DFT results

a Ga dangling bond (backed by three N) with added NH2 near the interface of SiO2 on the polar faces of Al0.25Ga0.75N, 0.6 Å into the Al0.25Ga0.75N from interface 1, the metal face, (0001), of Al0.25Ga0.75N against SiO2 / DFT-r2SCAN (remark: one site in one model; the site was built around H, so may be tight; a lower structure may be missing; its depth differs with its charge; not checked against measurements) / BE relative to a free NH2 radical (positive = bound), charge state +1 initial and final: 1.41 eV